First-principles data

1. rhombohedral Y8SiBi3Te4 in R-3m, neutral Y vacancy (VY) (next to 3 Bi and 3 Te), 32-atom simulation cell: DFT (r2SCAN) mean radial shift ⟨Δr⟩ of the defect's first neighbours (negative if inward) -0.067 Å, maximum host-atom displacement 0.115 Å
2. orthorhombic Mg4La2PdAu in Amm2, neutral antisite La on the Mg sublattice (LaMg) (next to 1 Au, 5 La, 4 Mg and 2 Pd), 32-atom simulation cell: DFT (r2SCAN) mean radial shift ⟨Δr⟩ of the defect's first neighbours (negative if inward) 0.087 Å, maximum host-atom displacement 0.149 Å
3. rhombohedral V2HfTa2C5 in R3m, neutral vanadium vacancy (Vac(V)) (site 1 of 2), 40-atom simulation cell: DFT (r2SCAN) mean radial shift ⟨Δr⟩ of the defect's first neighbours (negative if inward) 0.039 Å, maximum host-atom displacement 0.108 Å
4. cubic Sr2TiRuO6 in Fm-3m, neutral antisite Ti on the Sr sublattice (TiSr), 40-atom simulation cell: DFT (r2SCAN) mean radial shift ⟨Δr⟩ of the defect's first neighbours (negative if inward) -0.070 Å, maximum host-atom displacement 0.771 Å
5. rhombohedral Mn2Cr3AlS8 in R-3m, neutral antisite Mn on the Cr sublattice (MnCr), 28-atom simulation cell: DFT (r2SCAN) mean radial shift ⟨Δr⟩ of the defect's first neighbours (negative if inward) 0.030 Å, maximum host-atom displacement 0.076 Å
6. hexagonal Al2C in P63/mmc, neutral C vacancy (VC), 54-atom simulation cell: DFT (r2SCAN) mean radial shift ⟨Δr⟩ of the defect's first neighbours (negative if inward) 0.089 Å, maximum host-atom displacement 0.095 Å
7. monoclinic ordered Hg0.6Zn0.4Te in Cm, neutral Te vacancy (VTe) (site 1 of 5), 30-atom simulation cell: DFT (r2SCAN) mean radial shift ⟨Δr⟩ of the defect's first neighbours (negative if inward) 0.054 Å, maximum host-atom displacement 2.010 Å
8. monoclinic ordered Sc0.75Al0.25N in P2/m, neutral N vacancy (VN) (site 6 of 6), 32-atom simulation cell: DFT (r2SCAN) mean radial shift ⟨Δr⟩ of the defect's first neighbours (negative if inward) 0.056 Å, maximum host-atom displacement 0.071 Å
9. Ru7CoAl8 in Cmmm, neutral Co-on-Al antisite (next to 8 Ru), 32-atom cell: DFT (r2SCAN) mean radial shift ⟨Δr⟩ of the defect's first neighbours (negative if inward) -0.022 Å, maximum host-atom displacement 0.026 Å
10. monoclinic Y5Ir3 in Cc, neutral Ir vacancy (VIr) (10-fold site), 32-atom simulation cell: DFT (r2SCAN) mean radial shift ⟨Δr⟩ of the defect's first neighbours (negative if inward) 0.036 Å, maximum host-atom displacement 0.158 Å
11. In3Ga3As4Sb2 in Pm, neutral In-on-Ga antisite (site 2 of 3), 24-atom cell: DFT (r2SCAN) mean radial shift ⟨Δr⟩ of the defect's first neighbours (negative if inward) 0.115 Å, maximum host-atom displacement 0.135 Å
12. tetragonal NaLiBa2H6 in P4/mmm, neutral Na vacancy (VNa), 40-atom simulation cell: DFT (r2SCAN) mean radial shift ⟨Δr⟩ of the defect's first neighbours (negative if inward) -0.001 Å, maximum host-atom displacement 0.103 Å
13. monoclinic Cd3Hg3S5Te in Cm, neutral S vacancy (VS) (site 1 of 3), 36-atom simulation cell: DFT (PBEsol) mean radial shift ⟨Δr⟩ of the defect's first neighbours (negative if inward) -0.208 Å, maximum host-atom displacement 1.125 Å
14. tetragonal In2GaAsSb2 in P-4m2, neutral antisite Ga on the In sublattice (GaIn) (site 1 of 2), 24-atom simulation cell: DFT (r2SCAN) mean radial shift ⟨Δr⟩ of the defect's first neighbours (negative if inward) -0.137 Å, maximum host-atom displacement 0.139 Å
15. triclinic ordered CdS0.5Se0.5 in P-1, neutral Cd vacancy (VCd) (next to 2 S and 4 Se), 36-atom simulation cell: DFT (r2SCAN) mean radial shift ⟨Δr⟩ of the defect's first neighbours (negative if inward) 0.129 Å, maximum host-atom displacement 0.200 Å
16. monoclinic Na2Li2HfO4 in C2/m, neutral Na vacancy (VNa), 27-atom simulation cell: DFT (r2SCAN) mean radial shift ⟨Δr⟩ of the defect's first neighbours (negative if inward) 0.070 Å, maximum host-atom displacement 0.106 Å
17. monoclinic CaY2Cu2Al7 in C2/m, neutral Al vacancy (VAl) (7-fold site), 36-atom simulation cell: DFT (r2SCAN) mean radial shift ⟨Δr⟩ of the defect's first neighbours (negative if inward) -0.015 Å, maximum host-atom displacement 0.051 Å
18. monoclinic KTcO3 in P21/m, neutral O vacancy (VO) (4-fold site), 30-atom simulation cell: DFT (r2SCAN) mean radial shift ⟨Δr⟩ of the defect's first neighbours (negative if inward) -0.248 Å, maximum host-atom displacement 1.279 Å
19. cubic MgInBi in F-43m, neutral antisite Bi on the In sublattice (BiIn), 24-atom simulation cell: DFT (r2SCAN) mean radial shift ⟨Δr⟩ of the defect's first neighbours (negative if inward) 0.023 Å, maximum host-atom displacement 0.023 Å
20. FrCdCl3 in Pm-3m, neutral Cd vacancy, 40-atom cell: DFT (r2SCAN) mean radial shift ⟨Δr⟩ of the defect's first neighbours (negative if inward) 0.187 Å, maximum host-atom displacement 0.187 Å
21. monoclinic K2SrThS4 in P2/m, neutral K vacancy (VK) (site 1 of 2), 48-atom simulation cell: DFT (r2SCAN) mean radial shift ⟨Δr⟩ of the defect's first neighbours (negative if inward) 0.065 Å, maximum host-atom displacement 0.113 Å
22. TiGe3O8 in P2/m, neutral O vacancy (site 3 of 4), 48-atom cell: hybrid DFT (HSE06) mean radial shift ⟨Δr⟩ of the defect's first neighbours (negative if inward) 0.001 Å, maximum host-atom displacement 0.171 Å
23. tetragonal Mn2Pd9Ag in P4/mmm, neutral antisite Mn on the Ag sublattice (MnAg), 48-atom simulation cell: DFT (r2SCAN) mean radial shift ⟨Δr⟩ of the defect's first neighbours (negative if inward) -0.029 Å, maximum host-atom displacement 0.037 Å
24. orthorhombic Mg2Pt5Au in Pbam, neutral Pt vacancy (VPt) (site 2 of 3), 32-atom simulation cell: DFT (r2SCAN) mean radial shift ⟨Δr⟩ of the defect's first neighbours (negative if inward) -0.035 Å, maximum host-atom displacement 0.139 Å